Simulation summary

1. Rb₂SrSn₂S₄ [C2/m, No. 12]: PBEsol formation energy -1.12 eV/atom
2. Mg₂Ge₂P₃Sb [C2, No. 5]: r²SCAN formation energy -0.30 eV/atom
3. Hf₃Zr₃CoSb₂ [P6̄2m, No. 189]: PBEsol formation energy -0.62 eV/atom
4. TiCrMnAl [F-43m]: MACE-MPA-0 (machine-learned potential) formation energy -0.19 eV/atom
5. InGa3AsPSb2 [I212121]: HSE06 formation energy -0.30 eV/atom
6. Cd₂SnPbAs₂Sb₂ [C2, No. 5]: PET-MAD-S 1.6 (machine-learned potential) formation energy -0.07 eV/atom
7. CuAgTlAlS₄ [I4̄, No. 82]: PBEsol+D3(BJ) (remark: doubtful: it includes the strain energy of another functional's geometry) formation energy -0.53 eV/atom
8. K₂NaIrH₆ [Fm3̄m, No. 225]: LDA (remark: doubtful: it includes the strain energy of another functional's geometry) formation energy -0.50 eV/atom
9. Ti₄Pt₃NiGe₄ [P4̄m2, No. 115]: mBEEF (remark: doubtful: it includes the strain energy of another functional's geometry) formation energy -0.96 eV/atom
10. Cd₄HgSe₅ [I4̄m2, No. 119]: HSE06 formation energy -0.67 eV/atom
11. La2AgSi2 [C2/m]: WC formation energy -0.63 eV/atom
12. Sr₂ScTiO₆ [Fm3̄m, No. 225]: HSE06 formation energy -3.02 eV/atom
13. Hf₂Ni₃ [Cmce, No. 64]: PET-OMat-S (machine-learned potential) formation energy -0.44 eV/atom
14. Mg₄TeSeS₁₀ [P1̄, No. 2]: PET-OMat-S (machine-learned potential) formation energy -0.51 eV/atom
15. CoPd4Al5 [P4/mmm]: HSE06 (remark: doubtful: it includes the strain energy of another functional's geometry) formation energy -0.94 eV/atom
16. Rh₈Al [I4/mmm, No. 139]: PBEsol formation energy -0.17 eV/atom